Simulation summary

r2SCAN run on gadolinia in Cmce finished: bulk modulus = 123 GPa; vs experimental value: Gd2O3 (cubic C-type, Ia-3): bulk modulus = 118 GPa (Birch-Murnaghan fit with free pressure derivative 13.9, uncertainty 21 GPa, high-pressure XRD)
HSE06+D3 run on GeSi₈C₉ in P3m1 finished: volume = 10.2 Å³ per atom